Calculated properties

Task: estimate the DFT (r2SCAN) result for a Ti substitutional on Sc (6-fold site) in Sc5InAl2 [I4/mcm, #140] (1 in 20).
Answer: lattice parameter a 7.617 Å, c lattice constant 12.05 Å, average distance from the dopant site to its 6 nearest neighbors 2.893 Å and atomic volume change ΔΩ/Ω_0 -1.400 %

Task: estimate the DFT (r2SCAN) result for Ca2PtAu [Fm-3m].
Answer: lattice parameter a 7.071 Å

Task: estimate the DFT (r2SCAN) result for Sr2MgAg4Ga3 [P-4m2, #115].
Answer: lattice parameter a 4.486 Å and c lattice constant 11.14 Å

Task: estimate the DFT (r2SCAN) result for ZnCo2O4 [Fd-3m].
Answer: lattice parameter a 8.073 Å
In experiments on ZnCo2O4 (Fd-3m), a = 8.11 Å (spinel structure).